| Crystal | System | Functional | Remark | Result |
|---|---|---|---|---|
| the Y adatom on Al-terminated D019 Al3Y(10-11) | ideal cut, lowest-energy termination | PBEsol | the same calculation in r2SCAN missed its lab check on pure metals' adatoms; its lowest form is Y on Al's site plus Al adatom; a lower path may exist; this ideal face wouldn't be stable in equilibrium | migration barrier perpendicular to [010] 1.44 eV; Q$_{⊥}$ (E$_{f}$ + E$_{m}$) for diffusion perpendicular to [010], stoichiometric crystal at 300 °C 2.70 eV; migration energy barrier E$_{m}$ across [010] with respect to the path's lowest metastable configuration 1.13 eV |
| amorphous Si$_{3}$N$_{4}$ with surface densities of 4.3 NH$_{2}$ and 4.3 NH per nm² | reaction Ru(dmbd)(CO)3 → Ru(dmbd)(CO)2* + CO (Ru(dmbd)(CO)3 = tricarbonyl(2,3-dimethylbutadiene)ruthenium) at a full inhibitor layer of acetic acid (bound by AcOH + NH2* → C2H3O2* + NH3; 4.3 per nm²), less one molecule per cell,, 10 Pa gas pressure, 1.16 nm² cell | transition-state theory on optB88-vdW//r²SCAN+rVV10 | not checked against measurements; an unconfirmed saddle; its edge-sharing tetrahedra may be unusually reactive; one patch of a glass that a learned potential made; the separated products may be too high; the slab has a lower form; with estimated vibrations | log10 of the site-normalised net rate (s⁻¹) at 150 °C, parallel reactions not considered -12.6; log10 of the site-normalised net rate (s⁻¹) at 250 °C, parallel reactions not considered -10.3; log10 of the site-normalised net rate (s⁻¹) at 350 °C, parallel reactions not considered -8.7 |
| otherwise clean Si(001)-2×1, with one Ga atom as the first atom's partner in its dimer | reaction H* + H* → H2(g) (recombinative desorption) at neighbouring atoms of two dimers in one row (Si-H and Si-H), 2.36 nm² cell | HSE06-D3(BJ)//r²SCAN+rVV10 | not checked against measurements; a bare dimer is flat rather than buckled in some state; includes a rearrangement after desorption | energy of desorption of the gaseous product -0.07 eV |
| acac* + O* → CH$_{3}$C(O)CHC(CH$_{2}$)O* + OH* on the Ru(10$\bar{1}$5) surface | acac: acetylacetonate | optB88-vdW//rev-vdW-DF2 | the same calculation in rev-vdW-DF2 missed its lab check | activation barrier with respect to the separately adsorbed reactants 1.40 eV |
| a free-standing (0001) film of 10 cation layers cut from wurtzite (P63mc) GaN | 2×2 cell, with 3 × (OH⁻ added on the positive face and H⁺ added on the negative face) per 35 Å² cell | r²SCAN+rVV10 | not checked against measurements | bulk-referenced out-of-plane strain between cation planes 1 and 2 (labeled from the face with positive bound polarization charge) -0.2 %; bulk-referenced out-of-plane strain between cation planes 2 and 3 (labeled from the face with positive bound polarization charge) 0.0 %; bulk-referenced out-of-plane strain between cation planes 3 and 4 (labeled from the face with positive bound polarization charge) -0.1 %; bulk-referenced out-of-plane strain between cation planes 4 and 5 (labeled from the face with positive bound polarization charge) -0.1 %; bulk-referenced out-of-plane strain between cation planes 5 and 6 (labeled from the face with positive bound polarization charge) 0.0 %; bulk-referenced out-of-plane strain between cation planes 6 and 7 (labeled from the face with positive bound polarization charge) 0.0 % |
| tetragonal (P42/nmc) phase of HfO$_{2}$ doped with Cr on 18.8% of cation sites, with 4.69% of the O sites vacant for charge compensation | stress-free, Hf$_{26}$Cr$_{6}$O$_{61}$ SQS supercell, one configuration | HSE06 | not checked against measurements; the tetragonal cell is distorted, and is tetragonal only on average | shortest lattice parameter of the pseudocubic cell 5.034 Å; intermediate edge length of the pseudocubic cell 5.040 Å; longest pseudocubic lattice constant 5.107 Å |
| oxygen interstitial close to the amorphous HfO$_{2}$/amorphous In$_{3}$GaZn$_{2}$O$_{8}$ interface | 0.4 Å into the amorphous In3GaZn2O8 from interface 1, bonded to 1 Hf + 1 O + 2 Zn at charge 0, bonded to 2 In + 2 Zn at charge -2 | HISS | one site in one model; not converged with the cell's size; the same calculation in HSE06 missed its lab check | thermodynamic transition level ε(0/-2) relative to the valence band maximum of amorphous In$_{3}$GaZn$_{2}$O$_{8}$ 2.01 eV |
| surface reaction AlH$_{3}$Cl* + TiCl$_{3}$* → TiHCl$_{3}$* + AlH$_{2}$Cl* on the Al-terminated γ-TiAl(110) surface | - | optB88-vdW//rev-vdW-DF2 | this method puts whole depositions too far uphill; a bond is so stretched that an adsorbate may be little more than its pieces | energy of reaction with all species adsorbed separately -0.27 eV |
| amorphous SiO2 between TiN(001) electrodes with 1.7 more O per nm² | Ti atom (bonded to 4 N at 2.08 to 2.12 Å; 2.1 Å from the defect's centre; 2.1 Å into the electrode from the electrode's outer plane) at an N vacancy (4.2 Å into the electrode from the electrode's outer plane) in a stack | LAK ΔSCF on r²SCAN geometries | atoms' shifts narrowly missed their lab check; one small model of the interface | Ti 2p BE shift vs. the same atom without the defect -0.42 eV |
| aqueous-phase Sn–O bond scission by HF + H$_{3}$O⁺ in the SnO$_{2}$ model cluster Sn(OH)$_{2}$F-OSn(OH)$_{3}$ | reactants plus 3 explicit H2O, preformed etchant complex conc. 1 M, incoming group attaches to the metal first | PBE0-D3(BJ)/SMD//B3LYP-D4 | this method missed its lab check; in ωB97M-V/SMD it lies below a neighboring minimum, so is no barrier from that side; includes the metal's uptake of water; the metal may hold too few waters; forms with a further bridge, which can be much lower, were left out | ΔG‡ of TS2 (2 H transfers) measured from the separated reactants at 25 °C -84.6 kJ/mol |
| the gas-phase dissociative ionization e⁻ + SeMe(iPr) → Se(iPr) + CH3⁺ + 2 e⁻ | - | r²SCAN-D4//ωB97X-D3(BJ) | not checked against measurements | thermochemical threshold E$_{th}$(0 K) 12.61 eV |
| amorphous HfO2 with 6.7 OH per nm² | inhibitor layer of pyridine (bound by pyridine → pyridine*), 1.19 nm² cell | HSE06-D3(BJ)//r²SCAN+rVV10 | r2SCAN+rVV10 missed its lab check on layers' densities and losses; one more molecule would fit; one patch of a glass that a learned potential made; this layer may not form | differential reaction energy per molecule between coverages of 0.8 and 1.7 nm⁻² -0.88 eV; differential reaction energy per molecule between coverages of 1.7 and 2.5 nm⁻² -0.67 eV |